crystal	case	theory	remark	shift on doping of the fourth-lowest level into which the conduction band edge splits (majority spin) [eV]	spectral weight of the fourth-lowest level into which the conduction band edge splits (majority spin) [%]
2H-phase MoS2 (P63/mmc) with 1% F-for-S substitution (dopant concentration 3.7×10²⁰ cm⁻³)	layered bulk, q = 0 dopants in a periodic supercell, cell fixed at the host r2SCAN+rVV10 lattice, dopant site m, spin-orbit coupling not included	TASK on r2SCAN+rVV10 geometries	not checked against measurements; another form is close in energy, and other methods may prefer it; the conduction band edge is ill-defined	0.158	10